Calculated properties

[PET-MAD-S 1.6 (machine-learned potential)] C3 Mo2 V2 [C2/m, #12]: heat of formation = -0.40 eV atom⁻¹
[HSE06 hybrid DFT] CdSbP [C2]: heat of formation = -0.07 eV atom⁻¹
[r2SCAN meta-GGA] TaNb2Mo5C8 [Pm]: heat of formation = -0.24 eV atom⁻¹
[HSE06 hybrid DFT] Br1 Cl3 Cs4 I4 Sn2 [C2/m, #12]: heat of formation = -1.47 eV atom⁻¹
[MS-PBEl] ZrNb4Mn5 [P4/mmm] (remark: doubtful: it includes the strain energy of another functional's geometry): heat of formation = -0.15 eV atom⁻¹
[PET-OMAD-S+D3(BJ) (machine-learned potential)] WMoS2Te2 [P2/m]: heat of formation = -0.54 eV atom⁻¹
[r2SCAN meta-GGA] Cd3 Mg2 S1 Se4 [R3m, #160]: heat of formation = -1.06 eV atom⁻¹
[MS-B86bl] L10 VRh: heat of formation = -0.43 eV atom⁻¹
[DFT (PBEsol)] Br3 I1 K2 [C2/m, #12]: heat of formation = -1.33 eV atom⁻¹
[rSCAN] Al5 Co3 Ni4 Ti2 [P4mm, #99] (remark: doubtful: it includes the strain energy of another functional's geometry): heat of formation = -0.55 eV atom⁻¹
[DFT (PBEsol)] LaMn2GeSi [I4mm]: heat of formation = -0.52 eV atom⁻¹
[MACE-MPA-0 (machine-learned potential)] Co3 Ni6 Pd1 [P21/m, #11]: heat of formation = 0.01 eV atom⁻¹
[DFT (PBEsol)] MnFeAlB2 [C2/m]: heat of formation = -0.46 eV atom⁻¹
[DFT (PBEsol)] C7 Nb2 Ta2 V3 [R-3m, #166]: heat of formation = -0.56 eV atom⁻¹
[SevenNet-l3i5 (machine-learned potential)] Mo1 Nb1 S3 Se1 [Cm, #8] (remark: doubtful: it includes the strain energy of another functional's geometry): heat of formation = -0.89 eV atom⁻¹
[DFT (PBEsol)] LaO2 [P-1]: heat of formation = -2.87 eV atom⁻¹